a single Ti adatom on monolayer WS2 under 1.5% of biaxial tension was studied in r²SCAN+rVV10, where its shortest distance to an S atom at the transition state of the lowest-barrier hop equals 2.42 Å, its perpendicular height at the transition state for the most favourable hop, referenced to the clean surface's highest atom equals 1.83 Å, its Bader charge at the saddle point of the lowest-barrier hop equals 0.78 e and its magnitude of the Hirshfeld atomic spin population N↑ − N↓ of the adatom at the easiest hop's saddle point equals 2.80 μB.